Computed values

tetragonal ZnAg4Sr2Ge3 (P-4m2); HSE; electronic density of states near the Fermi level (within about 0.4 eV): 0.377 states/eV per atom